Simulation summary

Compound; Symmetry; Case; Functional; Remark; Result
CF3CHF⁺ + F + 2e⁻ channel in electron ionization of gaseous C2HF5; -; parent molecule: pentafluoroethane; r2SCAN-D4//ωB97X-D3(BJ); -; 0 K thermochemical limit for the reaction 14.61 eV
Ca3Al2Ge2; Immm; r2SCAN structure, axes a < b < c; HSE06; -; mean Fermi velocity vF 6.08 ×10⁵ m/s
amorphous Na2Si2O5; -; reaction Na-O + H2O → Na-OH + H-O of one molecule with one Na-O bond, lowest found in a search over such bonds; rev-vdW-DF2 on r2SCAN+rVV10 geometries; "the same calculation in r2SCAN+rVV10 missed its lab check on reaction energies; a learned potential made the glass; the search is unsure in glasses with a metal; the product is barely a minimum"; ΔrE relative to the infinitely separated molecule and glass, negative if exoergic -0.89 eV
single gas-phase pair of neutral Ne and Hf atoms; -; lowest-energy electronic solution found, head-on encounter, energy as ECM; scalar-relativistic MP2; "not checked against measurements; lacks spin-orbit coupling, which matters here"; "distance of closest approach r0 at E = 1 eV 2.106 angstrom; distance of closest approach r0 at E = 3 eV 1.770 angstrom; distance of closest approach r0 at E = 10 eV 1.466 angstrom; distance of closest approach r0 at E = 30 eV 1.211 angstrom"
ligand-dissociation step Ir(cyclo[CCHCHCHCH])(C2H4)2* ⟶ Ir(C2H4)2* + cyclo[CCHCHCHCH]* at the Ir(111) surface; -; -; rev-vdW-DF2; this method puts whole depositions too far uphill; reaction energy with each species adsorbed separately 0.58 eV
wurtzite Al0.67Sc0.33N with Zn on 2.08% of the cation sites and O on 2.08% of the anion sites; -; stress-free, one quasi-random Al31Sc16ZnN47O cell; PBEsol; the same calculation in HSE06 missed its lab check; calculated bandgap energy (counting any defect levels) 3.10 eV
zinc blende GaN with Ca on 8.33% of the cation sites and Si on 8.33% of the cation sites; -; stress-free, one quasi-random Ga40Ca4Si4N48 cell; LDA; not checked against measurements; unit-cell parameter a 4.485 angstrom
gas-phase dissociative ionization e⁻ + TiCp(NH2) → TiCp⁺ + NH2 + 2 e⁻; -; -; B2GP-PLYP-D3(BJ)//ωB97X-D3(BJ); not checked against measurements; 0 K thermochemical limit for the reaction 9.77 eV
bare NiAl(110); -; F atom (bonded to Al of the surface) of reacted CF (split into C (on Al and Ni) and F (on Al)), coverage 1.08 per nm²; PBEsol ΔSCF on r2SCAN+rVV10 geometries; "its lab check passed, but had no case like this; other products may be lower"; F 1s core-level binding energy relative to EF (calibrated against one experimental peak) 683.45 eV
a Ge vacancy near the interface of SiO2 on Si0.75Ge0.25(001) strained to Si; -; 6.3 Å into the Si0.75Ge0.25 from interface 1, at a site bonded to 1 Ge + 3 Si; HSE06; "one site in one model; a nearby site is lower; a lower state of another sort isn't counted; not converged with the cell's size; this method missed its lab check; includes rebonding"; "optical (vertical) defect level for charge -1 → -2, referenced to the valence band edge of Si0.75Ge0.25 1.09 eV; relaxation energy after the vertical transition from charge -1 to -2 0.34 eV; optical (vertical) defect level for charge -2 → -1, referenced to the valence band edge of Si0.75Ge0.25 0.51 eV; relaxation energy after the vertical transition from charge -2 to -1 0.24 eV; ΔQ between the relaxed geometries of charge states -1 and -2 3.4 amu^½ Å"
H-covered Si(001)-2×1, strained by +3.0% in its plane; -; "reaction Ge2H6(g) + H* → GeH3* + GeH4(g) (exchange with a surface group; the molecule's Ge atom gives one of its own H atoms to the leaving group, and takes the surface's) at a surface Si atom, 2.51 nm² cell"; ωB97M-V//r2SCAN+rVV10; not checked against measurements; "activation energy from the adsorbed state 1.84 eV; TS energy vs. separated reactants 1.31 eV; reverse barrier from the adsorbed products 1.69 eV; overall barrier height, largest energy difference between any state and a later, higher one, counting desorption 1.84 eV"
polar Pca2₁ Hf0.5Zr0.5O2 containing Yb on 18.8% of cation sites together with compensating O-site vacancies on 4.69% of O sites; -; stress-free, Hf13Zr13Yb6O61 SQS supercell, one configuration; PBEsol; "not checked against measurements; the polar phase is strongly distorted"; "unit-cell parameter a 5.231 angstrom; b-axis lattice constant 5.078 angstrom; c-axis lattice parameter 5.119 angstrom"